When Cl substituting for Se in Cu2HgSnS3Se (Cm) (1 in 4) is calculated with GGA-PBEsol (remark: doubtful: it includes the strain energy of another functional's geometry), the substitution energy E<sub>sub</sub> is -0.1 eV. When Bi on the S site (Bi<sub>S</sub>) (site 1 of 2) in Cd<sub>5</sub>S<sub>3</sub>Se<sub>2</sub> (No. 71) (1-in-9 replacement) is calculated with GGA-PBEsol (remark: doubtful: it relaxed to a cell whose proportions differ from the given one's by over 8%), the substitution energy E<sub>sub</sub> is 2.5 eV. When Bi substituting for Se (site 1 of 4) in HfSeTe (P3m1) (1 in 16) is calculated with DFT-LDA, the electronic density of states near the Fermi level (within about 0.4 eV) is 0.270 states/eV per atom. When ZnLa<sub>4</sub>Mg<sub>3</sub> (No. 123) is calculated with r2SCAN meta-GGA, the a-axis lattice constant is 3.900 Å and the lattice parameter c is 15.89 Å.